At the r²SCAN+rVV10 on rescaled rev-vdW-DF2 geometries level, N in place of one Mo atom 4.0 Å below the stepped Mo(321) surface (N relaxes off the site) (remark: the same calculation in rev-vdW-DF2 missed its lab check on pure metals) shows a substitution energy E<sub>sub</sub> with NH<sub>3</sub> gas minus 3/2 H<sub>2</sub> as the N reservoir and solid Mo as the Mo reservoir of 2.60 eV.

At the r²SCAN+rVV10 on rescaled rev-vdW-DF2 geometries level, a single Sb_Si defect 4.4 Å beneath the Si-terminated t-MoSi<sub>2</sub>(112) surface (remark: the same calculation in rev-vdW-DF2 missed its lab check on pure metals) shows a substitution energy E<sub>sub</sub> with SbH<sub>3</sub> gas minus 3/2 H<sub>2</sub> as the Sb reservoir and solid Si as the Si reservoir of 0.48 eV.

According to rev-vdW-DF2, Ni in place of one Ru atom 0.7 Å below the Ru(10-10) surface (remark: this method missed its lab check on pure metals) has a substitution energy relative to bulk Ru and ferromagnetic bulk Ni of 0.03 eV and a segregation energy ΔE<sub>seg</sub> referenced to a like site 4.6 Å beneath the surface (negative values favour this site) of -0.29 eV.

According to RPBE on rescaled rev-vdW-DF2 geometries, Ag in place of one Si atom in the top plane of the Ru/Si-terminated CsCl-type RuSi(110) surface (remark: the same calculation in rev-vdW-DF2 missed its lab check on pure metals) has a ΔE<sub>sub</sub> (Ag from Ag(s), Si to Si(s)) of 1.30 eV and a segregation energy ΔE<sub>seg</sub> referenced to a like site 4.2 Å beneath the surface (negative values favour this site) of -1.64 eV.

According to rev-vdW-DF2, arsenic incorporated at one lattice site of the aluminum plane that terminates the (001) surface of theta-phase CuAl<sub>2</sub> (remark: this method missed its lab check on pure metals) has a substitution energy E<sub>sub</sub> with AsH<sub>3</sub> gas minus 3/2 H<sub>2</sub> as the As reservoir and solid Al as the Al reservoir of -1.04 eV and a segregation energy ΔE<sub>seg</sub> referenced to a like site 4.7 Å beneath the surface (negative values favour this site) of -0.74 eV.

According to BEEF-vdW on rescaled rev-vdW-DF2 geometries, a substitutional tantalum impurity on a host site 0.7 Å below the stepped (211) face of rhodium (remark: the same calculation in rev-vdW-DF2 missed its lab check on pure metals) has a ΔE<sub>sub</sub> (Ta from Ta(s), Rh to Rh(s)) of -1.82 eV and a segregation energy ΔE<sub>seg</sub> referenced to a like site 4.5 Å beneath the surface (negative values favour this site) of 0.06 eV.

At the r²SCAN+rVV10 on rescaled rev-vdW-DF2 geometries level, a single Sn-for-Si substitution 2.5 Å under the mixed Ni–Si termination of NiSi(111) (indexed with b < a < c) (remark: the same calculation in rev-vdW-DF2 missed its lab check on pure metals) shows an E<sub>sub</sub> (Sn replacing Si, solid α-Sn and solid Si references) of 1.27 eV and a segregation energy ΔE<sub>seg</sub> referenced to a like site 4.9 Å beneath the surface (negative values favour this site) of -0.03 eV.

According to rev-vdW-DF2, Cl in place of one Rh atom 4.3 Å below the Al/Rh-terminated RhAl(110) surface (remark: this method missed its lab check on pure metals) has an E<sub>f</sub>(Cl_Rh) vs. HCl(g) − 0.5 H<sub>2</sub>(g) and solid Rh of 5.25 eV.

At the rev-vdW-DF2 level, a substitutional carbon impurity on a host site 2.2 Å below the stepped (211) face of iridium (C moves off-site on relaxation) (remark: this method missed its lab check on pure metals) shows a substitution energy of C for Ir (C referenced to gas-phase CH<sub>4</sub> minus 2 H<sub>2</sub>, Ir to solid Ir) of 2.10 eV and a segregation energy ΔE<sub>seg</sub> referenced to a like site 4.6 Å beneath the surface (negative values favour this site) of -2.20 eV.

According to r²SCAN+rVV10 on rescaled rev-vdW-DF2 geometries, phosphorus substituting for a single rhodium atom 0.8 Å beneath the silicon-terminated (011) surface of RhSi in the MnP structure (lattice constants ordered b < a < c, phosphorus displaced from the site upon relaxation) (remark: the same calculation in rev-vdW-DF2 missed its lab check on pure metals; metastable, as the impurity lies lower away from the site) has a substitution energy E<sub>sub</sub> with PH<sub>3</sub> gas minus 3/2 H<sub>2</sub> as the P reservoir and solid Rh as the Rh reservoir of 1.74 eV.

According to BEEF-vdW on rescaled rev-vdW-DF2 geometries, W in place of one Cu atom 2.1 Å below the Cu(111) surface (remark: the same calculation in rev-vdW-DF2 missed its lab check on pure metals) has a ΔE<sub>sub</sub> (W from W(s), Cu to Cu(s)) of 2.36 eV and a segregation energy ΔE<sub>seg</sub> referenced to a like site 4.1 Å beneath the surface (negative values favour this site) of 0.12 eV.

At the RPBE on rescaled rev-vdW-DF2 geometries level, Si in place of one Sc atom 2.6 Å below the Al/Sc-terminated Al3Sc(111) surface (remark: the same calculation in rev-vdW-DF2 missed its lab check on pure metals) shows a ΔE<sub>sub</sub> (Si from Si(s), Sc to Sc(s)) of 2.63 eV and a segregation energy ΔE<sub>seg</sub> referenced to a like site 4.9 Å beneath the surface (negative values favour this site) of -0.32 eV.

At the r2SCAN level, Si substituted at the Ti position in non-crystalline TiSi (mean across local environments, one per site) (remark: not checked against measurements; a learned potential made the glass) shows a substitution energy with bulk Si and bulk Ti as reference states of 1.71 eV.

According to BEEF-vdW on rescaled rev-vdW-DF2 geometries, Cu-substituted Al<sub>3</sub>Ta(110) (Al-terminated, one Al → Cu, site depth 1.1 Å) (remark: the same calculation in rev-vdW-DF2 missed its lab check on pure metals) has a ΔE<sub>sub</sub> (Cu from Cu(s), Al to Al(s)) of 0.76 eV and a segregation energy ΔE<sub>seg</sub> referenced to a like site 4.0 Å beneath the surface (negative values favour this site) of 0.10 eV.

According to BEEF-vdW on rescaled rev-vdW-DF2 geometries, Ir in place of one Ti atom 4.7 Å below the Si-terminated C54-TiSi2(111) surface (axes a < b < c) (remark: the same calculation in rev-vdW-DF2 missed its lab check on pure metals; the clean surface is partly reconstructed) has a ΔE<sub>sub</sub> (Ir from Ir(s), Ti to Ti(s)) of 0.92 eV.

At the RPBE on rescaled rev-vdW-DF2 geometries level, As in place of one Ti atom 2.2 Å below the TiN(100) surface (remark: the same calculation in rev-vdW-DF2 missed its lab check on pure metals) shows a substitution energy E<sub>sub</sub> with AsH<sub>3</sub> gas minus 3/2 H<sub>2</sub> as the As reservoir and solid Ti as the Ti reservoir of 6.21 eV and a segregation energy ΔE<sub>seg</sub> referenced to a like site 4.2 Å beneath the surface (negative values favour this site) of 0.03 eV.

At the rev-vdW-DF2 level, one nitrogen atom incorporated on the ruthenium sublattice of RuAl at 4.3 Å below the aluminum-terminated (100) face (N moves off-site on relaxation) (remark: this method missed its lab check on pure metals) shows a substitution energy E<sub>sub</sub> with NH<sub>3</sub> gas minus 3/2 H<sub>2</sub> as the N reservoir and solid Ru as the Ru reservoir of 2.79 eV.

At the RPBE on rescaled rev-vdW-DF2 geometries level, I-substituted CoSi<sub>2</sub>(111) (Si-terminated, one Si → I, site depth 4.5 Å) (remark: the same calculation in rev-vdW-DF2 missed its lab check on pure metals; the thin clean slab is slightly more stable with its upper planes slid) shows an E<sub>f</sub>(I_Si) vs. HI(g) − 0.5 H<sub>2</sub>(g) and solid Si of 3.95 eV and a segregation energy ΔE<sub>seg</sub> referenced to a like site 6.1 Å beneath the surface (negative values favour this site) of 0.00 eV.

According to BEEF-vdW on rescaled rev-vdW-DF2 geometries, the Si_Ti defect 2.2 Å below the Ti(0001) surface (remark: the same calculation in rev-vdW-DF2 missed its lab check on pure metals; magnetic, but relaxed without spin) has a ΔE<sub>sub</sub> (Si from Si(s), Ti to Ti(s)) of -1.47 eV and a segregation energy ΔE<sub>seg</sub> referenced to a like site 4.5 Å beneath the surface (negative values favour this site) of 0.16 eV.

According to r2SCAN, Rh on Ru's site in amorphous Ru50Ta50 (mean over sites) (remark: not checked against measurements; a learned potential made the glass; only 2 sites gave a value) has a substitution energy with bulk Rh and bulk Ru as reference states of -0.43 eV.

At the BEEF-vdW on rescaled rev-vdW-DF2 geometries level, Ru in place of one Si atom 5.3 Å below the Si-terminated ZrSi2(021) surface (axes c < a < b, Ru relaxes off the site) (remark: the same calculation in rev-vdW-DF2 missed its lab check on pure metals) shows a ΔE<sub>sub</sub> (Ru from Ru(s), Si to Si(s)) of 1.06 eV.

According to rev-vdW-DF2, Sn substituting for one Al atom in the top layer of Al/Ni-terminated NiAl(110) (remark: this method missed its lab check on pure metals) has an E<sub>sub</sub> (Sn replacing Al, solid α-Sn and solid Al references) of 0.03 eV and a segregation energy ΔE<sub>seg</sub> referenced to a like site 4.2 Å beneath the surface (negative values favour this site) of -1.57 eV.

At the r²SCAN+rVV10 on rescaled rev-vdW-DF2 geometries level, the O_Ta defect 4.6 Å below the Ta(110) surface (O moves off-site on relaxation) (remark: the same calculation in rev-vdW-DF2 missed its lab check on pure metals) shows a substitutional formation energy E<sub>f</sub> (μ_O from gaseous H<sub>2</sub>O minus H<sub>2</sub>, μ_Ta from bulk solid Ta) of 0.35 eV.

At the RPBE on rescaled rev-vdW-DF2 geometries level, Ti_W in WSi<sub>2</sub>(112) (tetragonal, Si-terminated, site depth 3.1 Å) (remark: the same calculation in rev-vdW-DF2 missed its lab check on pure metals) shows a ΔE<sub>sub</sub> (Ti from Ti(s), W to W(s)) of -0.27 eV and a segregation energy ΔE<sub>seg</sub> referenced to a like site 5.1 Å beneath the surface (negative values favour this site) of -0.01 eV.